Simulation summary

crystal, space group, case, functional, remark, result
AlHf₂, I4/mcm, using the Hf₂Si cell parameters, PBEsol, -, lowest optical phonon at the zone centre (negative if imaginary) 77.56 cm⁻¹
Co₂Mo, Cmcm, under an applied pressure of 5 GPa, MACE-MPA-0 (machine-learned potential), -, lowest optical phonon at the zone centre (negative if imaginary) 100.3 cm⁻¹
Zn₃SeTe₂, P6₃mc, -, Stillinger-Weber (force field), -, lowest optical phonon at the zone centre (negative if imaginary) 32.27 cm⁻¹
In₅PtZr, P4/mmm, -, PBEsol, -, lowest optical phonon at the zone centre (negative if imaginary) 65.94 cm⁻¹; resistivity from phonons at 300 K (in the basal plane) 42.99 μΩ cm; resistivity from phonons at 300 K (along c) 81.97 μΩ cm; electron-phonon coupling constant λ 1.078; electrons' mean free path at 300 K 3.100 nm
Ru₂PbO₆, P3̄1m, -, HSE06, -, lowest optical phonon at the zone centre (negative if imaginary) -111.8 cm⁻¹
Ga₃In₂Sb₅, I4̄m2, -, PBEsol, -, lowest optical phonon at the zone centre (negative if imaginary) 32.86 cm⁻¹
ε-Ag3Sn, Pmmn, -, MACE-MPA-0 (machine-learned potential), -, lowest optical phonon at the zone centre (negative if imaginary) 53.14 cm⁻¹
Zr₂N₂Se, P6₃/mmc, "biaxial ε_∥ = +0.5%, (0001) plane", PET-OMAD-S+D3(BJ) (machine-learned potential), -, lowest optical phonon at the zone centre (negative if imaginary) 77.78 cm⁻¹
Al4GeO8, C2/m, +1% uniaxial strain along [100], PBEsol, -, lowest optical phonon at the zone centre (negative if imaginary) 166.3 cm⁻¹; mean electronic relative permittivity 3.258; long-wavelength refractive index (mean over directions) 1.805
rock-salt scandium monosulphide, -, uniaxial strain ∥ [110]: +1.2%, r²SCAN, -, lowest optical phonon at the zone centre (negative if imaginary) 309.8 cm⁻¹
MgHg₂CdTe₄, I4̄, -, HSE06, -, lowest optical phonon at the zone centre (negative if imaginary) 28.01 cm⁻¹
CuNb2Sb3, P-4m2, -0.75% uniaxial strain along [001], PET-MAD-S 1.6 (machine-learned potential), -, lowest optical phonon at the zone centre (negative if imaginary) 88.69 cm⁻¹
LaGa6, P4/mmm, -, PBEsol, -, lowest optical phonon at the zone centre (negative if imaginary) -56.61 cm⁻¹
Pt9Al2Sn, P-3m1, -, HSE06, -, lowest optical phonon at the zone centre (negative if imaginary) 43.98 cm⁻¹
CuAuCsTe₂, Cmme, -, HSE06, doubtful: it relaxed to a cell whose proportions differ from the given one's by over 8%, lowest optical phonon at the zone centre (negative if imaginary) 30.64 cm⁻¹
CoTa₄Si, I422, uniaxial strain ∥ [110]: -1.6%, PBEsol, -, lowest optical phonon at the zone centre (negative if imaginary) 89.77 cm⁻¹